Task: estimate the DFT-PBEsol result for BaPbHf$_2$O$_6$ (Pm, monoclinic) (remark: doubtful).
Answer: electron effective mass m* 0.81 m0

Task: estimate the DFT (LDA) result for Ga$_2$AlAs$_3$ (P3m1, trigonal) (remark: doubtful).
Answer: electron effective mass m* 0.08 m0

Q: What does BLYP give for GeSiO$_4$ (Cc, monoclinic)?
A: The electron effective mass m* is 0.53 m0.

Q: What does PBE+D3(BJ) give for Be$_2$SbI (P3m1, trigonal) (remark: doubtful: the gap is so narrow that the bands may be inverted)?
A: The electron effective mass m* is 0.27 m0.

Q: What does DFT-PBE give for In$_3$AlO$_6$ (R3, rhombohedral)?
A: The electron effective mass m* is 0.20 m0.

Q: What does DFT-PBEsol give for AuBiTe$_2$O$_8$ (P2, monoclinic)?
A: The electron effective mass m* is 0.71 m0.

Task: estimate the revTPSS result for Ga3AlN4 (Pm) (-3% biaxial strain in the (001) plane).
Answer: electron effective mass m* 0.20 m0

Task: estimate the GFN1-xTB (tight binding) result for B$_2$NP (P-6m2, hexagonal) (at a pressure of 2 GPa) (remark: doubtful: it relaxed to a cell whose proportions differ from the given one's by over 8%).
Answer: electron effective mass m* 0.85 m0

Task: estimate the DFT-PBEsol result for Lu2Te3 (R-3c).
Answer: electron effective mass m* 0.43 m0

Task: estimate the DFT-PBEsol result for LuIn$_2$GaO$_6$ (R3, rhombohedral).
Answer: electron effective mass m* 0.23 m0

Task: estimate the DFT (r2SCAN) result for Cd$_3$HgS$_4$ (P3m1, trigonal).
Answer: electron effective mass m* 0.11 m0

Q: What does DFT-PBE give for ScBi$_2$AlO$_6$ (R3, rhombohedral) (lattice fixed to that of ScBi$_2$FeO$_6$)?
A: The electron effective mass m* is 0.54 m0.

Q: What does DFT-PBE give for Al$_3$P$_3$N$_8$ (R-3m, rhombohedral)?
A: The electron effective mass m* is 0.29 m0.

Task: estimate the PBE+D3(BJ) result for CdInS2Br (C2/m).
Answer: electron effective mass m* 0.49 m0

Q: What does PBEsol+U give for a two-dimensional crystal of NiV$_2$O$_6$ (under an in-plane biaxial strain of +1%)?
A: The electron effective mass m* is 1.11 m0.

Task: estimate the DFT-PBE result for YInGeSiO$_7$ (P1, triclinic) (+2% biaxial strain parallel to (001), zero out-of-plane strain).
Answer: electron effective mass m* 0.40 m0

Q: What does DFT (LDA) give for MgCdTe$_2$ (P3m1, trigonal) ([1-100]–[0001] shear strain: +1.5%)?
A: The electron effective mass m* is 0.10 m0.

Task: estimate the PBE+D3(BJ) result for WS2 (P63/mmc).
Answer: electron effective mass m* 0.50 m0

Q: What does PBE+U give for TiGeO$_4$ (F-43m, cubic) (lattice fixed to that of SiGeO$_4$)?
A: The electron effective mass m* is 0.74 m0.

Task: estimate the DFT-PBEsol result for BiScO$_3$ (Pnma, orthorhombic).
Answer: electron effective mass m* 0.56 m0

Q: What does DFT (LDA) give for SbSBr (Pnma) (on the lattice of SbSI)?
A: The electron effective mass m* is 0.44 m0.

Task: estimate the mBJ result for HfSi$_2$O$_6$ (C222, orthorhombic).
Answer: electron effective mass m* 5.33 m0

Task: estimate the DFT (LDA) result for CaSn2CdO4 (Pm) (at 1.5 GPa).
Answer: electron effective mass m* 0.49 m0

Task: estimate the DFT-PBE result for TiWO5 (I4mm) (remark: doubtful).
Answer: electron effective mass m* 0.39 m0